Calculated properties

crystal	symmetry	system	functional	remark	result
monoclinic HfO2	P21/c	vacancy of Hf, charge -1, spin 1/2, about C1 symmetry, nucleus: Hf with 7 O at 2.05 to 2.24 Å, 5.77 Å from the atom with the most spin	PBEsol on HSE06 geometries	the state is in doubt; the isotropic part lacks core polarization	Hf-177 isotropic HFCC 1.79 MHz; ¹⁷⁷Hf anisotropic hyperfine parameter b (A∥ = a + 2b) 0.14 MHz
O-site N in amorphous In-Ga mixed oxide ([In]:[Ga] = 1:1)	-	O site originally coordinated by three Ga atoms at 1.85, 1.88 and 2.04 Å	HISS	a learned potential made the glass; not checked against measurements, and a related check on crystals missed; one site in one model	(+/−) level's depth below the conduction band minimum 0.81 eV; (+/−) level relative to the valence band maximum 2.91 eV
gas-phase reaction AlBr3(PH3) → AlBr3 + PH3	-	-	ωB97M-V//PBE0-D3(BJ)	this method missed its lab check	bond dissociation enthalpy, ΔH_298 71.8 kJ/mol; Gibbs energy change on reaction at 298 K and 1 bar 30 kJ/mol; Gibbs energy change on reaction at 500 K and 1 bar 0.0 kJ/mol; Gibbs energy change on reaction at 700 K and 1 bar -30 kJ/mol
MoSi2 (molybdenum disilicide)	I4/mmm	cleavage fracture on (001) planes, C11b-type, Si/Si cleavage, interplanar distance 1.33 Å at the cut	RPBE on rescaled r2SCAN geometries	not checked against measurements	Griffith work of fracture after relaxation in a 1×1 in-plane cell (both fracture surfaces together) 4.34 J/m²; ideal work of separation W_sep to create two unrelaxed surfaces 4.42 J/m²; rigid-block cohesive strength estimated at the separation of maximum traction in r2SCAN 32.4 GPa
O vacancy near the interface of monoclinic HfO2(001) on amorphous SiO2	-	z = 6.2 Å into a-SiO2 (z = 0 at interface 2), bonding neighbors: 2 Si	TASK	one site in one model; a metastable level in HSE06; includes a wider rearrangement of the stack; not converged with the cell's size; the same calculation in HSE06 missed its lab check	trap energy above the monoclinic HfO2 valence band, +2/+1 transition 2.74 eV
amorphous InGaZnO4 (cooled at 270 K/ps)	-	O atom (bonded to 3 In at 2.04 to 2.15 Å), defect-free, quenched sample 8	HSE06 on r2SCAN geometries	such values missed their lab check; a learned potential made the glass	¹⁷O C_Q 4.63 MHz
AlH2(N(CH3)3)* → AlH2* + N(CH3)3* on the Ru(0001) surface	-	-	rev-vdW-DF2	this method missed its lab check	activation energy from the adsorbed reactant 1.34 eV
bare (0001) surface of α-Al2O3	-	Si atom (in H8NSi3; bonded to 2 H and N, and to 3 O of the surface) of reacted trisilylamine (split into H8NSi3 (on Al and O) and H (on Al)), coverage 0.73 × 10¹⁴ cm⁻²	r2SCAN ΔSCF on r2SCAN+rVV10 geometries	its lab check passed, but had no case like this; other products may be lower	E_B(Si 2p3/2) (adsorbate-free surface E_vac = 0, calibrated to one experimental line) 106.25 eV
isolated Mo adatom on Cu(111) whose top layer contains Bi at a fraction of 1/4	-	-	RPBE	the same calculation in r2SCAN+rVV10 missed its lab check on metal adatoms; the adatom is metastable, as it's lower once it enters or rearranges the surface; functionals disagree on its spin; the added element's arrangement is assumed	atomic adsorption energy with respect to the isolated atom (negative means binding) -2.198 eV
bare TiN(100) surface	-	surface Ti atom (bonded to 5 N, and to N of the adsorbate; 0.1 Å below the adsorbate-free surface's top heavy atom; one of 2 alike) beside intact adsorbed N2H4, coverage 0.86 × 10¹⁴ cm⁻²	r2SCAN on r2SCAN+rVV10 geometries	-	atoms-in-molecules (AIM) charge on Ti in the ground state 1.84 e
gas-phase dissociative ionization e⁻ + CMe4 → tBu⁺ + CH3 + 2 e⁻	-	parent molecule: neopentane	r2SCAN-D4//ωB97X-D3(BJ)	-	thermochemical threshold at 0 K 9.99 eV
zinc-blende InP	F-43m	Cl on P's site	G₀W₀@r2SCAN + r2SCAN+rVV10 relaxation energies	not converged with the cell's size; not checked against measurements	(2+/0) level relative to the valence band maximum 1.28 eV
gas-phase dissociation GeH(OMe)⁻ → Ge(OMe) + H⁻	-	-	ωB97M-V//ωB97X-D3(BJ)	not checked against measurements	dissociation energy at 0 K 2.71 eV
(2×1)-reconstructed Si(100) surface with each dimer capped by one OH and one H and all OH on the same side of the row	-	band of the symmetric Si-C stretch of CH3 bonded to Si (mixed with the symmetric Si-O stretch of O bonded to two Si; rock of CH3 bonded to Si; one mode per cell) at the reacting site after the step O-H* + SiMe3(NMe2) → O-SiMe3* + HNMe2, 1.2 nm² supercell	rev-vdW-DF2	the product may have lower forms	harmonic frequency 633 cm-1
SiSiSi/Mo(321)	-	-	r2SCAN+rVV10//rev-vdW-DF2	the same calculation in rev-vdW-DF2 missed its lab check; an adsorbate's atoms are at most weakly bonded to each other	formation energy (reference species: SiH4(g), H2(g)) -5.44 eV
the gas-phase reaction Ru(CO)4(NH3) → Ru(CO)4 + NH3	-	-	a collision-limit estimate on ωB97M-V//PBE0-D3(BJ)	not checked against measurements	log10(k∞,max/s⁻¹) at 200 °C 8.1; log10(k∞,max/s⁻¹) at 300 °C 9.8; log10(k∞,max/s⁻¹) at 400 °C 11.0
OH-covered Cu2O(100) (5.6 bridging OH per nm²), a model for native Cu oxide	-	reaction [C4H9S]* + MoCl5 → Cl* + [C4H9S]MoCl4 at a full inhibitor layer of butanethiol (bound by BuSH + OH* → C4H9S* + H2O; 5.6 per nm²), surface cell area 1.43 nm², p = 10 Pa	transition-state theory on r2SCAN+rVV10	not checked against measurements; a higher saddle may lie on the way; a surface atom is drawn up, over an unknown barrier; from a constrained structure, not a true saddle; includes a rearrangement of the surface; the top may be a constrained point on the way into the layer; with estimated vibrations	log10 of the reactive sticking coefficient at 400 °C -14.9
HfZrO4 (HZO)	Pc	Zr monovacancy (VZr), polar orthorhombic phase, Hf and Zr in alternate (001) planes, charge -1, spin 1/2, about C1 symmetry, nucleus: Hf with 7 O at 2.02 to 2.39 Å, 2.39 Å from the atom with the most spin	r2SCAN on HSE06 geometries	the state is in doubt; the isotropic part lacks core polarization	Hf-177 isotropic HFCC -4.79 MHz; ¹⁷⁷Hf anisotropic hyperfine parameter b (A∥ = a + 2b) 1.11 MHz
wurtzite GaN co-doped with Zn (16.7% of cation sites) and Sn (16.7% of cation sites)	-	zero stress, single Ga32Zn8Sn8N48 SQS, monodomain state	r²SCAN	not checked against measurements	elastic tensor component C11 312 GPa; elastic tensor component C12 124 GPa; elastic tensor component C13 93 GPa; elastic tensor component C33 338 GPa; elastic tensor component C44 81 GPa
Si–O bond cleavage in SiF3-OSiH3 (a cluster model of SiO2) by H2F3⁻ in aqueous solution	-	explicit solvation by 3 further H2O, 1 mol dm⁻³ etchant, by an associative mechanism	ωB97M-V/C-PCM//B3LYP-D4	this method missed its lab check; in ωB97M-V/SMD it lies below a neighboring minimum, so is no barrier from that side	ΔG(TS3, H transfer) vs. separated reactants at 25 °C -26.9 kJ/mol
AlN (aluminum nitride)	-	N monovacancy (VN), charge -2, spin 1/2, about Cs symmetry, nucleus: N with 4 Al at 1.86 to 1.95 Å, 3.51 Å from the atom with the most spin, mean of 2 alike	HSE06	-	¹⁴N isotropic hyperfine coupling constant 27.0 MHz; dipolar hyperfine coupling T of ¹⁴N (A∥ = A_iso + 2T) 2.34 MHz; C_Q(¹⁴N) -0.22 MHz; η_Q 0.83; N↑ − N↓ in the atom's Voronoi cell 0.057 electrons; PAW-sphere s spin population of the atom 0.009 electrons
cleavage of adsorbed OH into coadsorbed H and O on an Rh(111) surface with a preexisting O coverage of 9.9 nm⁻²	-	1.01 nm² surface supercell	r2SCAN+rVV10//rev-vdW-DF2	not checked against measurements; the layer rearranges into a higher form than its reference, and a lower one may exist; the search may have missed a lower arrangement of the layer; the products may have a lower form, or attract; the slab's lower magnetic state isn't used	ΔE of reaction with adsorbates at infinite separation 0.71 eV
Li–Si pair (neutral atoms, isolated)	-	pair energy minus the sum of the isolated-atom energies, lowest state found	scalar-relativistic LDA	not checked against measurements	interaction potential at an internuclear distance of 0.05 Å 8691.0 eV; interaction potential at an internuclear distance of 0.07 Å 5571.7 eV; interaction potential at an internuclear distance of 0.1 Å 3337.5 eV; interaction potential at an internuclear distance of 0.125 Å 2351.6 eV; interaction potential at an internuclear distance of 0.15 Å 1734.1 eV; interaction potential at an internuclear distance of 0.2 Å 1042.7 eV
polar orthorhombic ZrO2 (space group 29) with cation-site Mg at 3.12% and compensating O vacancies on 1.56% of the O sublattice	-	zero external stress, one special quasi-random Zr31MgO63 cell, domain-wall-free switching with interchange of the spacer and polar layers	r2SCAN+rVV10	-	average relative displacement of anions and cations on polarization reversal 0.546 Å; anion effective charge Z_eff averaged over its displacement -1.97 e
180° ferroelectric domain wall lying in the (31-40) plane of wurtzite CdS	-	an IDB* broken by a kink at every 3.5 cells, which steps forward by shifting these kinks along, with both directions across the polar axis strained by +3%	r²SCAN	not checked against measurements	E_DW 88.1 mJ/m²; Peierls energy barrier for one-step translation of the whole domain wall 32.5 mJ/m²; change in polarization across the domain wall 93.6 μC/cm2
the gas-phase dissociative ionization e⁻ + SiEtCl3 → SiEtCl2⁺ + Cl + 2 e⁻	-	-	PBE0-D3(BJ)//ωB97X-D3(BJ)	not checked against measurements	thermochemical threshold at 0 K 11.89 eV
gas-phase dissociative electron attachment e⁻ + InCl3(py) → InCl2(py)⁻ (as loosely held pieces) + Cl	-	py: pyridine	r2SCAN-D4//ωB97X-D3(BJ)	not checked against measurements	thermochemical threshold at 0 K 1.39 eV
gas-phase reaction SiH3(OEt) → SiH3(OH) + C2H4	-	-	ωB97M-V//PBE0-D3(BJ)	not checked against measurements	one-step enthalpy of the transition state relative to the reactants at 298 K 262.0 kJ/mol; Gibbs activation energy of the one-step reaction at 298 K and 1 bar 260 kJ/mol; Gibbs activation energy of the one-step reaction at 500 K and 1 bar 258 kJ/mol; Gibbs activation energy of the one-step reaction at 700 K and 1 bar 256 kJ/mol
In2O3 (cubic, Ia-3) with a substitutional Cl content of 9.5×10²⁰/cm³ (2.08% of O lattice sites)	-	neutral dopants in a periodic supercell, undoped r2SCAN lattice parameters, without SOC	HSE06 on r2SCAN geometries	this method missed its lab check	Moss–Burstein shift from rigid-band filling of the pure host to the same electron concentration 1.213 eV; m*_e,opt of the undoped host in the RBA at matched carrier density 0.375 m_e; unscreened ħω_p (undoped host, rigid bands, same electron concentration) 1.87 eV
CH3NH2 adsorbed on Ni/Si-terminated NiSi(010) (axes b < a < c)	-	-	RPBE//rev-vdW-DF2	the same calculation in rev-vdW-DF2 missed its lab check on binding energies	harmonic-oscillator adsorption free energy at 10 Pa, 200 °C 0.54 eV; harmonic-oscillator adsorption free energy at 10 Pa, 300 °C 0.79 eV; harmonic-oscillator adsorption free energy at 10 Pa, 400 °C 1.03 eV
gas-phase negative ion formation via e⁻ + CH2ClBr → CH2Br⁻ + Cl	-	-	PBE0-D3(BJ)//ωB97X-D3(BJ)	not checked against measurements	thermochemical threshold at 0 K 2.61 eV
amorphous In-Ga-Zn-O (In:Ga:Zn = 3:1:1)	-	In atom (bonded to 6 O; 2.90 Å from the defect) at interstitial H (charge +1; as a hydroxyl; nearest metals Ga at 2.5 Å, Zn at 2.6 Å, In at 2.7 Å, In at 2.9 Å and In at 3.1 Å)	HSE06 on r2SCAN geometries	such values missed their lab check, which had only other elements; a learned potential made the glass	QCC C_Q for In-115 -241 MHz